Calculations on the zirconia (110) [Fm3̄m]/zinc telluride (110) [F4̄3m] interface with r2SCAN+rVV10 yield an ideal work of separation (W_sep) of 0.76 J/m^2, a smallest cross-interface atomic separation of 1.86 Å and an interfacial dipole shift of -1.72 eV.

With r2SCAN+rVV10, we obtain for R32 Ni3S2(10-11) on Amm2 BaTiO3(100) (remark: this method failed a lab check: work of separation) an ideal work of separation (W_sep) of 1.13 J/m^2.

With r2SCAN+rVV10, we obtain for P63/mmc Zn(0001) on Pn-3m Ag2O(110) a smallest cross-interface atomic separation of 1.91 Å and an interfacial dipole shift of 0.23 eV.

Calculations on the ruthenium aluminide (110) [Pm3̄m]/LaGa₂ (101̄1) [P6/mmm] interface with r2SCAN+rVV10 yield an ideal work of separation (W_sep) of 2.90 J/m^2, a smallest cross-interface atomic separation of 2.54 Å and a CPD of 1.13 eV.

Calculations on the CaCd₂As₂ (0001) [P3̄m1]/molybdenum disulfide (0001) [P6₃/mmc] interface with r2SCAN+rVV10 yield an ideal work of separation (W_sep) of 0.52 J/m^2, a smallest cross-interface atomic separation of 2.76 Å and an interfacial dipole shift of -0.96 eV.

With r2SCAN+rVV10, we obtain for a stack of two NiS₂ monolayers (remark: this method failed a lab check: work of separation) a work of adhesion (Wad) of 0.445 J/m^2.

With r2SCAN+rVV10, we obtain for the nickel bromide (0001) [R3̄m]/HgCdO₂ (100) [C2/m] interface an ideal work of separation (W_sep) of 0.38 J/m^2, a smallest cross-interface atomic separation of 3.28 Å and an interfacial dipole shift of -0.15 eV.

With r2SCAN+rVV10 with HSE06 band edges, we obtain for a film of copper aluminum diselenide (110) [I4̄2d] on PbTi₃O₇ (100) [P2₁/m] a valence-band edge of CuAlSe₂ above that of PbTi₃O₇ of 0.99 eV and a conduction-band edge of CuAlSe₂ above that of PbTi₃O₇ of 0.02 eV.

With r2SCAN+rVV10, we obtain for the IrGe₄ (101̄1) [P3₁21]/gallium nitride (110) [F4̄3m] interface a smallest cross-interface atomic separation of 1.89 Å and an interfacial dipole shift of -0.01 eV.

Calculations on the C40-type tantalum disilicide (0001)/ruthenium (0001) interface with r2SCAN+rVV10 (remark: this method failed its lab check) yield a separation work of 5.18 J/m^2, a work of adhesion (capped at twice the metal surface energy) of 5.18 J/m^2 and a Young–Dupré contact angle of 53 deg.

Calculations on Cu₂CdSnTe₄ (001) [I4̄2m] with a nickel monosilicide (111) [Pnma] overlayer with r2SCAN+rVV10 with HSE06 band edges (remark: this method failed a lab check: a barrier's change between two metals on one substrate) yield an n-type barrier height of 0.25 eV and a p-type barrier height of 0.27 eV.

Calculations on the nickel monoaluminide (110) [Pm3̄m]/ZrIr₃ (110) [Pm3̄m] interface with r2SCAN+rVV10 yield an ideal work of separation (W_sep) of 4.66 J/m^2, a smallest cross-interface atomic separation of 2.55 Å and a CPD of 0.07 eV.